{"formula": "InTl", "sg": "No. 166", "case": "cadmium substituting for thallium, 25% Cd substitution", "xc": "LDA", "density of states within about 0.4 eV of the Fermi level [states/eV per atom]": 0.420}
{"formula": "Hf4CN3", "sg": "Pm-3m", "xc": "PBEsol", "density of states within about 0.4 eV of the Fermi level [states/eV per atom]": 0.282}
{"formula": "Si2CGe", "sg": "No. 156", "case": "neutral carbon monovacancy (site 1 of 3), 36 atoms per supercell", "xc": "LDA", "density of states within about 0.4 eV of the Fermi level [states/eV per atom]": 0.235}
{"formula": "ordered Sn0.25Si0.25Ge0.5", "sg": "No. 160", "case": "carbon substituting for germanium (next to 1 Si and 3 Sn), 6.25% C substitution", "xc": "LDA", "density of states within about 0.4 eV of the Fermi level [states/eV per atom]": 0.077}